TaTiN in #156 was studied in r2SCAN, where its 400–700 nm absorption cross section per volume of a sphere in water in the small-particle limit equals 14 μm²/μm³ and its 700–1350 nm absorption cross section per volume of a sphere in water in the small-particle limit equals 5.0 μm²/μm³.